| Formula | Space group | Functional | Result |
|---|---|---|---|
| NaLiMo2S4 | P-1 | HSE | computed smallest direct gap 1.47 eV |
| tetragonal LaCuOS | No. 129 | r²SCAN+rVV10 | net magnetization 0.00 μB per atom |